Simulation summary

According to one-shot HSE06 on r²SCAN+rVV10 orbitals and geometries, a free-standing (100) film of 6 cation layers cut from non-polar orthorhombic (Pbcn) ZrO2 (indexed on a 5.0 × 5.6 × 5.2 Å cell, with 1 H2O taken up on each face per 29 Å² cell) (remark: not checked against measurements; the Pbcn crystal isn't quite a minimum; the bare film is only metastable; sensitive to the arrangement of H) has a change in ionisation energy from the bare film (from the bulk band edge, mean of both faces) of -0.64 eV.